DFT results

r2SCAN on r2SCAN+rVV10 geometries predicts that a Hf atom (in C12H33HfN4; bonded to 4 N, and to O of the surface) of reacted Hf(NEtMe)4 (turned into C12H33HfN4 (with H from the slab, on O)) on α-quartz SiO$_{2}$(0001) with a geminal silanol density of 9.7 nm⁻² (coverage 0.70 per nm²) (remark: other products may be lower) has a Bader effective charge of hafnium in the ground state of 2.39 e, a QTAIM charge of Hf in the presence of the core hole, including the hole's charge of 2.39 e and a Bader electrons gained by the adsorbate upon core-hole creation (overestimates the charge transfer) of 0.13. r2SCAN on r2SCAN+rVV10 geometries predicts that a Hf atom (bonded to 4 Cl, and to 2 Si of the surface) of intact adsorbed HfCl4 on bare Si(100) in the p(2×2) buckled-dimer reconstruction (coverage 0.85 per nm²) (remark: at best metastable, as a reacted form is lower) has a Bader effective charge of hafnium in the ground state of 2.22 e. r2SCAN on r2SCAN+rVV10 geometries predicts that a surface Hf atom (bonded to 5 O, and to O of the adsorbate; 3.1 Å below the adsorbate-free surface's top heavy atom) beside reacted CO2 (turned into CHO3 (with OH from the slab, on Hf)) on OH-terminated amorphous HfO$_{2}$ (6.7 OH nm⁻²) (coverage 0.84 per nm²) (remark: one small patch, and a learned potential made the glass; other products may be lower) has a Bader effective charge of hafnium in the ground state of 2.66 e and a QTAIM charge of Hf in the presence of the core hole, including the hole's charge of 2.80 e. r2SCAN on r2SCAN+rVV10 geometries predicts that a Hf atom (bonded to 4 N, and to 2 O of the surface) of intact adsorbed Hf(NMe2)4 on bare amorphous InGaZnO4 (coverage 0.86 per nm²) (remark: one small patch, and a learned potential made the glass; partly dissociated, with a bond stretched by over 18%) has a Bader effective charge of hafnium in the ground state of 2.53 e, a QTAIM charge of Hf in the presence of the core hole, including the hole's charge of 2.56 e and a Bader electrons gained by the adsorbate upon core-hole creation (overestimates the charge transfer) of 0.37. r2SCAN gives a Hf atom (bonded to 7 O at 2.07 to 2.24 Å and 1 N at 2.73 Å; bonded to the added O; 2.6 Å into the amorphous HfO2 from the electrode's outer plane) at interstitial O (1.8 Å into the amorphous HfO2 from the electrode's outer plane) in a stack of TiN(001)/a-HfO$_{2}$/TiN(001) (+5.2 O/nm²) (remark: one small model of the interface; the stack has a lower, rebuilt form; includes a wider rearrangement of the stack; atoms move off their sites) a Bader atomic charge Q$_{B}$(Hf) in the electronic ground state of 2.70 e and a number of screening electrons drawn onto the core-hole atom in states within roughly 1 eV of the Fermi energy of 0.06. r2SCAN on r2SCAN+rVV10 geometries predicts that a Hf atom (in Cl3Hf; bonded to 3 Cl, and to 3 S of the surface) of the adsorbed product of the step S-H* + HfCl4 → S-HfCl3* + HCl on zinc-blende ZnS(110), with one H2S for each top Zn, a third of them split into SH and H (coverage 0.82 per nm²) (remark: the surface is metastable, as it has a lower form; the product may have lower forms; less sure, as electrons probably drifted into a level that the hole pulls down) has a QTAIM charge of Hf in the presence of the core hole, including the hole's charge of 2.25 e and a Bader electrons gained by the adsorbate upon core-hole creation (overestimates the charge transfer) of 0.55. r2SCAN predicts that a vacancy of Si next to interstitial H in HfSiO4 (space group I41/amd) (charge -3) has a QTAIM charge of a single Hf atom 3.2 Å away from the defect centre of 2.71 e, an average partial charge from Bader analysis of 3 oxygen atoms 3.2 Å away from the defect center of -1.48 e, an average partial charge from Bader analysis of 2 oxygen atoms 3.3 Å away from the defect center of -1.48 e, a QTAIM charge of a single Si atom 3.4 Å away from the defect centre of 3.19 e, a QTAIM charge of a single O atom 3.4 Å away from the defect centre of -1.49 e and an average partial charge from Bader analysis of 2 hafnium atoms 3.6 Å away from the defect center of 2.66 e. r2SCAN on r2SCAN+rVV10 geometries predicts that a Hf atom (in Cl3Hf; bonded to 3 Cl, and to 3 O of the surface) of the adsorbed product of the step O-H* + HfCl4 → O-HfCl3* + HCl on hydroxylated (001) surface of monoclinic ZrO$_{2}$ with 7.5 bridging OH groups per nm² (coverage 0.93 per nm²) (remark: the product may have lower forms) has a Bader effective charge of hafnium in the ground state of 2.52 e, a QTAIM charge of Hf in the presence of the core hole, including the hole's charge of 2.59 e and a Bader electrons gained by the adsorbate upon core-hole creation (overestimates the charge transfer) of 0.40. r2SCAN predicts that Hf substituting for Ru at the unstable stacking fault for 1/3[1$\bar{1}$00] slip on (0001) in hexagonal ruthenium (space group No. 194) has a Bader charge on Hf at the site closest to the fault plane of 1.62 e, a d$_{NN}$(Hf), site closest to fault plane of 2.682 Å, a Bader charge of Hf far from the fault of 1.61 e, a d$_{NN}$(Hf) far from the fault of 2.708 Å and a relaxation volume at a bulk-like site far from the fault plane of 6.2 Å3. r2SCAN gives interstitial N in HfZrO4 (space group Pc) (polar orthorhombic phase, Hf and Zr in alternate (001) planes, charge -1, on the O site with 2 Zr at 2.04 to 2.16 Å and 1 Hf at 2.13 Å, atom: Hf with 7 O at 2.04 to 2.87 Å and 1 N at 2.15 Å, 2.2 Å from the defect) a ground-state partial charge on hafnium from Bader analysis of 2.61 e and a change in Hf Bader charge relative to the perfect crystal of -0.05 e. r2SCAN gives a Hf atom (bonded to 6 O at 2.02 to 2.32 Å; 5.4 Å into the monoclinic HfO2(001) from the electrode's outer plane) in a stack of monoclinic-phase HfO$_{2}$(001) capacitor with TaN(001) electrodes (remark: one small model of the interface; the stack has a lower, rebuilt form) a Bader atomic charge Q$_{B}$(Hf) in the electronic ground state of 2.71 e. r2SCAN on r2SCAN+rVV10 geometries predicts that a Hf atom (bonded to 4 Cl, and to 2 O of the surface) of intact adsorbed HfCl4 on 0.5 ML O(3-fold hollow)/Mo(110)-(2×1) (coverage 0.89 per nm²) (remark: at best metastable, as a reacted form is lower) has a Bader effective charge of hafnium in the ground state of 2.45 e, a QTAIM charge of Hf in the presence of the core hole, including the hole's charge of 2.32 e and a Bader electrons gained by the adsorbate upon core-hole creation (overestimates the charge transfer) of 0.86. r2SCAN+rVV10 gives single Hf atom on suspended graphene with a one-ring pore (six C atoms removed) and N substituted at its 6 rim sites (where it lands) a net Bader charge of Hf of 1.86 e and a minimum Hf–N distance of 2.16 Å. r2SCAN predicts that Hf substituting for Rh at the (111) coherent twin boundary in cubic rhodium (space group No. 225) has a Bader charge on Hf at the site closest to the fault plane of 1.76 e, a d$_{NN}$(Hf), site closest to fault plane of 2.713 Å, a Bader charge of Hf far from the fault of 1.76 e, a d$_{NN}$(Hf) far from the fault of 2.705 Å and a relaxation volume at a bulk-like site far from the fault plane of 5.6 Å3. r2SCAN+rVV10 gives lone Hf atom on a substrate-free pristine 1H-MoTe$_{2}$ single layer (where it lands) a net Bader charge of Hf of 0.89 e, a Hirshfeld-partitioned spin magnetization on Hf of 1.96 μB, a net spin magnetization of 4 μB and a minimum Hf–Te distance of 2.78 Å. r2SCAN on r2SCAN+rVV10 geometries predicts that a Hf atom (bonded to 3 N and 5 C, and to N of the surface) of intact adsorbed HfCp(NMe2)3 on clean c-TaN(100) with a distorted structure (coverage 0.65 per nm²) (remark: the thin slab distorts; the surface is metastable, as it has a lower form; a bond of the surface opens) has a Bader effective charge of hafnium in the ground state of 2.17 e, a QTAIM charge of Hf in the presence of the core hole, including the hole's charge of 1.85 e and a Bader electrons gained by the adsorbate upon core-hole creation (overestimates the charge transfer) of 1.15.